Computed values

Within MACE-MPA-0 (machine-learned potential), In2ZnSnN4 (Pm) is found to have a lowest optical phonon at the zone centre (negative if imaginary) of 83.56 cm⁻¹.
Within PET-OMat-S (machine-learned potential), K4H2ClBr (P2/m) (+1.5% isotropic strain within the (001) plane) is found to have a lowest optical phonon at the zone centre (negative if imaginary) of 52.59 cm⁻¹.
SrCa2O3 (Immm) was studied in MACE-MPA-0+D3(BJ) (machine-learned potential), where its lowest optical phonon at the zone centre (negative if imaginary) equals -164.2 cm⁻¹.
NaGaSnO4 (I-4) was studied in PET-OMAD-S (machine-learned potential), where its lowest optical phonon at the zone centre (negative if imaginary) equals 132.9 cm⁻¹, its mean lattice thermal conductivity at 300 K equals 2.818 W/(m K), its lattice thermal conductivity across the c axis at 300 K equals 3.095 W/(m K), its lattice thermal conductivity along the c axis at 300 K equals 2.264 W/(m K) and its mean lattice thermal conductivity at 300 K with a single isotope of each element equals 2.828 W/(m K).